Simulation summary

Crystal; Space group; Case; Method; Remark; Result
zinc-blende InP; -; As_In, 1E20 defects/cc, defect charge +2, free-carrier scattering off; PBEsol (partly with r²SCAN force constants) + T-matrix and Boltzmann transport; "the same calculation in r2SCAN missed its lab check on dopants that give free carriers; the defect's scattering is probably a little low"; "mean phonon-defect scattering rate τ⁻¹ at a frequency of 0.5 THz 0.016 ns⁻¹; mean phonon-defect scattering rate τ⁻¹ at a frequency of 1 THz 0.46 ns⁻¹; mean phonon-defect scattering rate τ⁻¹ at a frequency of 1.5 THz 13 ns⁻¹; mean phonon-defect scattering rate τ⁻¹ at a frequency of 2 THz 63 ns⁻¹; mean phonon-defect scattering rate τ⁻¹ at a frequency of 3 THz 50 ns⁻¹"
ZB GaAs; -; H_As, charge state +2, off-center H, free-carrier scattering neglected, defect concentration 1×10²⁰ cm⁻³; r²SCAN + T-matrix and Boltzmann transport; "this method missed its lab check on dopants that give free carriers; the defect's scattering is probably a little low; rough, as an atom is too loosely held to be harmonic"; "mean phonon-defect scattering rate τ⁻¹ at a frequency of 0.5 THz 0.50 ns⁻¹; mean phonon-defect scattering rate τ⁻¹ at a frequency of 1 THz 12 ns⁻¹; mean phonon-defect scattering rate τ⁻¹ at a frequency of 1.5 THz 110 ns⁻¹; mean phonon-defect scattering rate τ⁻¹ at a frequency of 2 THz 120 ns⁻¹; mean phonon-defect scattering rate τ⁻¹ at a frequency of 3 THz 97 ns⁻¹; mean phonon-defect scattering rate τ⁻¹ at a frequency of 4 THz 74 ns⁻¹"
4H-SiC; P63mc; Pt on Si's site, 4H polytype, hexagonal (h) Si site, charge +2, no free-carrier scattering, 1e20 defects/cm³; PBEsol (partly with r²SCAN force constants) + T-matrix and Boltzmann transport; "the same calculation in r2SCAN missed its lab check on dopants that give free carriers; the defect's scattering is probably a little low; from a small supercell, whose images affect the defect strongly"; "mean phonon-defect scattering rate τ⁻¹ at a frequency of 2 THz 8.3 ns⁻¹; mean phonon-defect scattering rate τ⁻¹ at a frequency of 3 THz 730 ns⁻¹; mean phonon-defect scattering rate τ⁻¹ at a frequency of 4 THz 160 ns⁻¹; mean phonon-defect scattering rate τ⁻¹ at a frequency of 6 THz 52 ns⁻¹; mean phonon-defect scattering rate τ⁻¹ at a frequency of 8 THz 74 ns⁻¹; mean phonon-defect scattering rate τ⁻¹ at a frequency of 12 THz 100 ns⁻¹"
monoclinic ZrO₂; P2₁/c; In_Zr, 1E20 defects/cc, defect charge -1, free-carrier scattering off; HSE06 (partly with r²SCAN force constants) + T-matrix and Boltzmann transport; "the same calculation in r2SCAN missed its lab check on dopants that give free carriers; the defect's scattering is probably a little low; the host's anharmonic force constants fit less well than usual"; "mean phonon-defect scattering rate τ⁻¹ at a frequency of 1.5 THz 0.80 ns⁻¹; mean phonon-defect scattering rate τ⁻¹ at a frequency of 2 THz 2.7 ns⁻¹; mean phonon-defect scattering rate τ⁻¹ at a frequency of 3 THz 23 ns⁻¹; mean phonon-defect scattering rate τ⁻¹ at a frequency of 4 THz 53 ns⁻¹; mean phonon-defect scattering rate τ⁻¹ at a frequency of 6 THz 47 ns⁻¹; mean phonon-defect scattering rate τ⁻¹ at a frequency of 8 THz 62 ns⁻¹"
beta-Si₃N₄; P6₃/m; Feᵢ, defect conc. 1E20/cm3, q = +1, 3 unpaired e⁻, excl. free-carrier scattering; HSE06 (partly with r²SCAN force constants) + T-matrix and Boltzmann transport; "the same calculation in r2SCAN missed its lab check on dopants that give free carriers; the defect's scattering is probably a little low; leaves out scattering by the defect's spin or reorientation; this method makes the pure crystal's conductivity far too high"; "mean phonon-defect scattering rate τ⁻¹ at a frequency of 2 THz 0.93 ns⁻¹; mean phonon-defect scattering rate τ⁻¹ at a frequency of 3 THz 9.9 ns⁻¹; mean phonon-defect scattering rate τ⁻¹ at a frequency of 4 THz 220 ns⁻¹; mean phonon-defect scattering rate τ⁻¹ at a frequency of 6 THz 11 ns⁻¹; mean phonon-defect scattering rate τ⁻¹ at a frequency of 8 THz 12 ns⁻¹; mean phonon-defect scattering rate τ⁻¹ at a frequency of 12 THz 21 ns⁻¹"
zinc-blende BP; F-43m; Sn on P's site, charge -1, no free-carrier scattering, 1e20 defects/cm³; HSE06 (partly with r²SCAN force constants) + T-matrix and Boltzmann transport; the same calculation in r2SCAN missed its lab check on dopants that give free carriers; "mean phonon-defect scattering rate τ⁻¹ at a frequency of 1.5 THz 0.35 ns⁻¹; mean phonon-defect scattering rate τ⁻¹ at a frequency of 2 THz 1.4 ns⁻¹; mean phonon-defect scattering rate τ⁻¹ at a frequency of 3 THz 15 ns⁻¹; mean phonon-defect scattering rate τ⁻¹ at a frequency of 4 THz 300 ns⁻¹; mean phonon-defect scattering rate τ⁻¹ at a frequency of 6 THz 92 ns⁻¹; mean phonon-defect scattering rate τ⁻¹ at a frequency of 8 THz 89 ns⁻¹"
wurtzite AlN; -; Feᵢ, 1E20 defects/cc, defect charge +2, free-carrier scattering off; PBEsol (partly with r²SCAN force constants) + T-matrix and Boltzmann transport; "the same calculation in r2SCAN missed its lab check on dopants that give free carriers; the defect's scattering is probably a little low"; "mean phonon-defect scattering rate τ⁻¹ at a frequency of 2 THz 0.88 ns⁻¹; mean phonon-defect scattering rate τ⁻¹ at a frequency of 3 THz 4.8 ns⁻¹; mean phonon-defect scattering rate τ⁻¹ at a frequency of 4 THz 16 ns⁻¹; mean phonon-defect scattering rate τ⁻¹ at a frequency of 6 THz 83 ns⁻¹; mean phonon-defect scattering rate τ⁻¹ at a frequency of 8 THz 120 ns⁻¹; mean phonon-defect scattering rate τ⁻¹ at a frequency of 12 THz 150 ns⁻¹"
β-Ga₂O₃; C2/m; Li_Ga, Ga_tet site, -2 charge state, n_def = 1×10²⁰ cm⁻³, scattering by free carriers not included; PBEsol (partly with r²SCAN force constants) + T-matrix and Boltzmann transport; "the same calculation in r2SCAN missed its lab check on dopants that give free carriers; the defect's scattering is probably a little low; the change in the bonds probably reaches beyond the atoms calculated; the longest shear waves are probably too slow"; mean phonon-defect scattering rate τ⁻¹ at a frequency of 1 THz 0.47 ns⁻¹